At the r²SCAN level, an In atom (with a share of the trapped electrons; neighbours O at 2.02, 2.03 and 2.12 Å; nearest metal Ga at 2.80 Å; 1.83 Å from the defect) at an O vacancy (charge 0; the missing O was bonded to 2 In and 1 Ga; nearest metals In at 1.7 Å, Ga at 1.7 Å, In at 1.8 Å, Zn at 3.4 Å and In at 3.8 Å) in amorphous InGaZnO4 with a low mass density of 4.75 g cm⁻³ (remark: not checked against measurements; a learned potential made the glass; with the core hole its sign may differ) shows an In 1s binding energy shift without final-state effects, relative to the In average in the defect-free film of 0.39 eV and a ΔEB(In 1s, initial state) with respect to the same site in the defect-free cell of 0.47 eV.

According to r²SCAN+rVV10, H2S adsorbed on amorphous HfO2 with 6.7 F per nm² (coverage 0.84 per nm², intact) (remark: one small patch, and a learned potential made the glass; the surface is metastable, as it has a lower form) has a sum of the net atomic Bader charges over the adsorbate of 0.11 e and an adsorption-induced vacuum level shift of -0.45 eV.

At the RPBE//rev-vdW-DF2 level, the reaction RuO(CH2CHCH2)* → RuO* + CH2CHCH2* on Ru(0001) shows an activation energy from the adsorbed reactant of 0.82 eV.

At the r²SCAN ΔSCF on r²SCAN+rVV10 geometries level, an O atom (in OH; bonded to H, and to 2 W of the surface) of reacted MeSO3H (split into CH3O2S (on W) and OH (on W)) on bare W(110) (coverage 0.88 per nm²) (remark: not checked against measurements; other products may be lower) shows a core-level O 1s binding-energy shift (relative to O bonded to H and S in gaseous MeSO3H, after adding the adsorbate-free surface's work function) of -3.87 eV, an initial-state part of the O 1s shift (relative to O bonded to H and S in gaseous MeSO3H, after adding the adsorbate-free surface's work function) of -0.14 eV and a final-state (screening) part of the O 1s shift (relative to O bonded to H and S in gaseous MeSO3H, after adding the adsorbate-free surface's work function) of -3.73 eV.

At the r²SCAN+rVV10 level, a loss peak (mostly the O-H stretch of hydrogen-bonded OH bonded to Si) in the infrared difference spectrum (after less before, reacting groups only, field normal to the surface, 20 cm-1 line width) of the step O-H* + O-HfCl3* → (O)2HfCl2* + HCl (earlier: HfCl4 binds at O-H and loses Cl as HCl) on a-SiO2 terminated by OH at an areal density of 4.1 nm⁻² (1.5 nm² supercell) (remark: such values missed their lab check in r2SCAN+rVV10; one small patch, and a learned potential made the glass; the product may have lower forms) shows a harmonic vibrational wavenumber ν̃ of 3529 cm^-1.

At the r²SCAN + Landauer transport level, interstitial fluorine impurity in an asymmetric Σ75 coincidence boundary of fcc copper, (3 -4 0)/(2 -11 10), 52.2° (site 1 of 62, sorted from most to least stable with an ML potential, 1.04 solute atoms nm⁻²) (remark: this method missed its lab check on pure metals' clean boundaries) shows an increase in resistance-area product over the clean boundary of 0.068 fΩ m², a RA of 0.264 fΩ m², an average probability of electron reflection of 23.5 % and a conductance per area from the Landauer formula of 0.8931 ×10¹⁵ S/m².

At the GGA-PBEsol level, AlAu in No. 11 (remark: not checked against measurements) shows a ballistic conductance per unit area across the (001) plane of 0.627 ×10¹⁵ S/m², a ballistic conductance per unit area across the (100) plane of 0.425 ×10¹⁵ S/m², a ballistic conductance per unit area across the (010) plane of 0.494 ×10¹⁵ S/m², a ballistic conductance per unit area across the (110) plane of 0.504 ×10¹⁵ S/m², a ballistic conductance per unit area across the (101) plane of 0.556 ×10¹⁵ S/m² and a ballistic conductance per unit area across the (011) plane of 0.547 ×10¹⁵ S/m².

According to r²SCAN+rVV10, an unsupported (011) nanosheet comprising 8 cationic layers of orthorhombic Pca21-Hf0.5Zr0.5O2 (c-axis polarization, alternating hafnium and zirconium planes, H2O uptake of 4 per 37 Å² per side) (remark: not checked against measurements) has a distance between cation planes 1 and 2, counting from the positively polarised side of 1.629 Å, a distance between cation planes 2 and 3, counting from the positively polarised side of 1.858 Å, a distance between cation planes 3 and 4, counting from the positively polarised side of 1.778 Å, a distance between cation planes 4 and 5, counting from the positively polarised side of 1.828 Å, a distance between cation planes 5 and 6, counting from the positively polarised side of 1.774 Å and a distance between cation planes 6 and 7, counting from the positively polarised side of 1.785 Å.

According to B3LYP-D4/C-PCM with no outer waters, aqueous [PbF(OH)(H2O)2] (seesaw, singlet) has an O–H bond length for the most positively charged H of 0.971 Å, a zero-point energy of 154.3 kJ mol⁻¹ and a coordination number of the Pb center of 4.

According to ωB97M-V//ωB97X-D3(BJ), gaseous FeCl2(CO)2 (name: dicarbonyldichloroiron) has an anion relaxation energy (E_relaxed − E_neutral geometry) of -0.66 eV.

At the r²SCAN-D4//ωB97X-D3(BJ) level, the gas-phase ion-pair formation e⁻ + dmap → (CH3)2NCH2C(O)CH3⁺ + H⁻ + e⁻ (parent molecule: 1-dimethylamino-2-propoxyl radical) (remark: not checked against measurements) shows a thermochemical reaction threshold ΔE(0 K) of 7.51 eV.

At the r²SCAN level, diffusion of the pair of substitutional As and a vacancy on Si sites along the Σ5 (310)[001] symmetric tilt grain boundary in diamond-cubic Si (charge state q = 0) (remark: not checked against measurements) shows a change in defect formation energy on segregation from bulk Si (negative values favour segregation) of -1.07 eV.

According to PBE0-D3(BJ)//ωB97X-D3(BJ), gaseous Ru(allyl)I (name: (allyl)iodoruthenium) (remark: the singlet is spin-contaminated, so the true gap is probably about twice this) has a relative electronic energy of the singlet (triplet = 0) of 0.36 eV.

According to LAK + Landauer transport, the O interstitial at the asymmetric Σ75 (3 -4 0)/(2 -11 10) GB (θ = 52.2°) in CsCl-structured NiAl (site 1 of 141, sorted from most to least stable with an ML potential, 0.81 solute atoms nm⁻²) (remark: the same calculation in r2SCAN missed its lab check on pure metals' clean boundaries; may depend on the cell's size; may not be converged) has an increase in resistance-area product over the clean boundary of 0.052 fΩ m², a RA of 0.830 fΩ m², a mean electron reflection probability for incidence from the (3 -4 0) grain of 45.8 %, a mean electron reflection probability for incidence from the (2 -11 10) grain of 46.4 % and a conductance per area from the Landauer formula of 0.5553 ×10¹⁵ S/m².

At the scalar-relativistic PBE0 level, an isolated pair of neutral Si and Ti atoms (lowest electronic state found, spin-unrestricted) (remark: unlike r2SCAN's) shows a difference between the numbers of majority- and minority-spin electrons at 0.3 Å of 4 and a difference between the numbers of majority- and minority-spin electrons at 0.8 Å of 6.

According to r²SCAN + T-matrix and Boltzmann transport, H on N's site in β-Si3N4 in P63/m (2c (on the threefold axis) N site, charge +2, no free-carrier scattering, 1e20 defects/cm³, 300 K, relaxation-time approximation) (remark: this method missed its lab check on dopants that give free carriers; the defect's scattering is probably a little low; this method makes the pure crystal's conductivity far too high; rough, as a distortion around the defect is nearly unstable) has a 50% accumulation frequency of the lattice thermal conductivity of 3.2 THz and a phonon mean free path at 50% cumulative thermal conductivity of 410 nm.

At the RPBE//rev-vdW-DF2 level, CCHCH2CHCCH2CH2CO adsorbed on Ir(111) (remark: the same calculation in rev-vdW-DF2 missed its lab check) shows a formation energy relative to CH4(g), H2O(g) and H2(g) of 9.56 eV.

At the optB88-vdW//rev-vdW-DF2 level, the elementary step SiIOH* → OH* + SiI* over the Si termination of hexagonal MoSi2(10-11) (remark: not checked against measurements) shows a reaction energy at infinite separation of the adsorbed species of -0.30 eV.

At the rev-vdW-DF2 level, MoO(acac)(ad) → Mo(acac)(ad) + O(ad) on molybdenum (111) (acac: acetylacetonate) (remark: this method missed its lab check) shows an activation energy from the adsorbed reactant of 0.86 eV.

According to harmonic transition-state theory on rev-vdW-DF2, the reaction C6H6* → CHCHCHCHCHCH* on Rh(111) (remark: this method missed its lab check on barriers) has a log₁₀ of the forward rate constant kf (s⁻¹) at 200 °C of -1.5, a log₁₀ of the forward rate constant kf (s⁻¹) at 300 °C of 1.1, a log₁₀ of the forward rate constant kf (s⁻¹) at 400 °C of 3.0, a log10 of the reverse rate constant in s⁻¹ at 300 °C of 7.8 and a reactive sticking coefficient at 300 °C (log10) of 0.0.

At the r²SCAN-D4/SMD//B3LYP-D4 level, silicon–bromine bond hydrolysis in SiH3-Br by liquid water (associative route in pure H₂O, 3 explicit waters in addition to the reactants) (remark: this method missed its lab check) shows a ΔG of the reactant complex vs. separated reactants (25 °C) of 20.6 kJ mol⁻¹, a ΔG(INT) vs. separated reactants (adduct, 25 °C) of 3.0 kJ mol⁻¹, a Gibbs free energy of TS2 (Si–Br bond cleavage with H transfer) relative to the separated reactants at 25 °C of 5.5 kJ mol⁻¹ and a free energy of the product complex with respect to the isolated reactants at 25 °C of -30.6 kJ mol⁻¹.

At the r²SCAN level, an H atom (neighbours Zn at 1.74 Å (which has 5 O), Zn at 1.84 Å (4 O); nearest O at 2.30 and 2.35 Å) with the most spin in its sphere at interstitial H (charge 0; as H on metal; nearest metals Zn at 1.7 Å, Zn at 1.8 Å, Zn at 2.8 Å, Zn at 2.9 Å and In at 2.9 Å) in amorphous ternary oxide containing indium and zinc in a mole ratio of 1 to 3 (remark: a learned potential made the glass; the structure isn't a minimum in HSE06; this form is never the stable one in HSE06) shows a s-orbital spin population in the atom's PAW sphere of 0.196 electrons.

At the HSE06 ΔSCF on r²SCAN+rVV10 geometries level, an N atom (bonded to 2 C) of intact adsorbed 1,2,4-triazole on Al2O3 (amorphous, 7.2 surface OH per nm²) (θ = 0.90 nm⁻²) (remark: one small patch, and a learned potential made the glass; the surface is metastable, as it has a lower form) shows a N 1s BE (vs. E_vac of the adsorbate-free surface, one-point calibration to experiment) of 404.94 eV.

According to RPBE, GaN in No. 186 (WZ structure, constant hydrostatic P = 8 GPa, tension ∥ [0001], other σij relaxed, σ and ε referenced to the hydrostatic state at P) has a true stress at 1% tensile strain of 3.35 GPa, a true stress at 2.5% tensile strain of 8.43 GPa, a true stress at 5% tensile strain of 16.6 GPa, a true stress at 7.5% tensile strain of 23.9 GPa, a true stress at 10% tensile strain of 30.1 GPa and a true stress at 12.5% tensile strain of 34.4 GPa.